With DFT (r2SCAN), we obtain for an In atom (bonded to 6 O; 3.04 Å from the defect) at interstitial H (charge -1; as H on metal; nearest metals In at 1.8 Å, In at 2.6 Å, In at 2.7 Å, In at 3.0 Å and In at 3.1 Å) in amorphous In-Zn mixed oxide with a molar In-to-Zn ratio of 5:1 (remark: not checked against measurements; a learned potential made the glass; usually not the lowest form at this charge; without the cell's charged background, about 0.2 eV higher per unit of positive charge; with the core hole its sign may differ) an initial-state In 1s binding-energy shift (relative to its element's mean in the defect-free film) of 0.20 eV and an initial-state In 1s binding-energy shift (relative to the same atom without the defect) of -0.11 eV.

With harmonic transition-state theory on optB88-vdW//rev-vdW-DF2, we obtain for NH_ads → H_ads + N_ads on the (321) surface of molybdenum (remark: the same calculation in rev-vdW-DF2 missed its lab check on barriers) a log10 of the forward rate constant in s⁻¹ (200 °C) of 3.6, a log10 of the forward rate constant in s⁻¹ (300 °C) of 5.3, a log10 of the forward rate constant in s⁻¹ (400 °C) of 6.5 and a log10 of the backward rate constant in s⁻¹ (300 °C, per site at unit coverages) of 2.0.

With DFT (r2SCAN), we obtain for a Zn atom (neighbours O at 1.96, 1.97, 2.01 and 2.17 Å; nearest metal Ga at 2.99 Å; 2.08 Å from the defect) at an O vacancy (charge +1; the missing O was bonded to 1 In, 1 Ga and 2 Zn; nearest metals Ga at 1.8 Å, Zn at 2.1 Å, Zn at 2.1 Å, In at 2.7 Å and In at 3.2 Å) in amorphous form of InGaZnO$_{4}$ (remark: not checked against measurements; a learned potential made the glass; the isotropic part lacks core polarization; this form is never the stable one in HSE06) an isotropic ⁶⁷Zn hyperfine coupling of 76.1 MHz, a principal ⁶⁷Zn hyperfine value (smallest in size) of 71.2 MHz, a principal ⁶⁷Zn hyperfine value (middle in size) of 74.6 MHz and a principal ⁶⁷Zn hyperfine value (largest in size) of 82.6 MHz.

With DFT-LDA, we obtain for antipolar orthorhombic (Pbca) ZrO2 with Sr on 9.38% of the cation sites and compensating vacancies on 4.69% of the O sites (stress-free, one quasi-random Zr29Sr3O61 cell) (remark: not checked against measurements) a shortest edge of the pseudocubic cell of 5.021 Å, a middle edge of the pseudocubic cell of 5.119 Å and a longest edge of the pseudocubic cell of 5.241 Å.

Calculations on the gas-phase reaction SiClI3 → SiClI + I2 with ωB97M(2)//ωB97M-V (remark: the same calculation in ωB97M-V missed its lab check on main-group barriers) yield an activation enthalpy at 298 K (one step) of 321.5 kJ/mol.

Calculations on a surface Hf atom (bonded to 3 O and 4 F, and to I of the adsorbate; 1.9 Å below the adsorbate-free surface's top heavy atom) beside reacted HfI4 (split into HfI3 (on F) and I (on Hf)) on fluorinated monoclinic HfO$_{2}$($\bar{1}$11) with a surface F density of 18.3 × 10¹⁴ cm⁻² (surface coverage 0.76 nm⁻²) with r2SCAN ΔSCF on r2SCAN+rVV10 geometries (remark: its lab check passed, but had no case like this; the surface is metastable, as it has a lower form; other products may be lower; less sure, as electrons probably drifted into a level that the hole pulls down; less sure for a transition metal in a compound) yield a core-level Hf 4f7/2 binding-energy shift (relative to the substrate's own line) of 0.37 eV and a final-state (screening) part of the Hf 4f7/2 shift (relative to the substrate's own line) of -0.26 eV.

Calculations on the band of the rock of CH3 bonded to N (the 2nd highest in wavenumber of 4 such; one mode per cell) at the reacting site after the step N-H* + SiMe2(NMe2)2 → N-SiMe2(NMe2)* + HNMe2 on (0001)-oriented β-Si$_{3}$N$_{4}$ with 6.0 NH$_{2}$ and 6.0 NH surface species per nm² (cell covering 1.5 square nanometres) with DFT (PBEsol) (remark: not checked against measurements; the product may have lower forms) yield an infrared intensity (per cell, field normal to the surface) of 0.9 km/mol.

With CCSD(T)//ωB97X-D3(BJ), we obtain for gaseous CoCl2(C2H4) (name: dichloro(ethylene)cobalt) (remark: not checked against measurements; a ground state's spin is unsure) an adiabatic ionization energy of 9.35 eV.

With scalar-relativistic ωB97M-V, we obtain for a single gas-phase pair of neutral Se and Hg atoms (ΔE = E$_{pair}$ − ΣE_atom, lowest electronic state identified) (remark: not checked against measurements) an interaction energy (2.4 Å apart) of -0.240 eV.

With optB88-vdW//r2SCAN+rVV10, we obtain for (dimethylamino)dimethyl(octyl)silane adsorbed on methylated amorphous SiO$_{2}$ as a model for SiOCH, with 2.8 Si–CH$_{3}$ nm⁻² and 1.4 OH nm⁻² (cell footprint 2.90 nm²) (remark: not checked against measurements; one patch of a glass that a learned potential made; the slab may have a lower form) a molecular adsorption energy (negative if bound) of -1.41 eV.

With transition-state theory on r2SCAN+rVV10, we obtain for Mo(CO)6 adsorbed on a full inhibitor layer of methanethiol (bound by MeSH + OH* → CH3S* + H2O; 4.5 per nm²) on amorphous Al2O3 with 7.2 OH per nm² (1.11 nm² cell) (remark: not checked against measurements; one patch of a glass that a learned potential made; the slab has a lower form; with estimated vibrations) a Arrhenius activation energy of molecular desorption (250 °C) of 0.57 eV, a log10 of the prefactor of molecular desorption in s⁻¹ (250 °C) of 16.4, a log10 of the rate constant of molecular desorption in s⁻¹ (150 °C) of 9.6, a log10 of the rate constant of molecular desorption in s⁻¹ (250 °C) of 10.9 and a log10 of the rate constant of molecular desorption in s⁻¹ (350 °C) of 11.8.

With scalar-relativistic Hartree-Fock, we obtain for a single gas-phase pair of neutral Cr and Ga atoms (lowest-lying state found, unrestricted orbitals) (remark: unlike r2SCAN's) a net number of unpaired spins (2 Å apart) of 7, a net number of unpaired spins (2.2 Å apart) of 7 and a net number of unpaired spins (2.4 Å apart) of 7.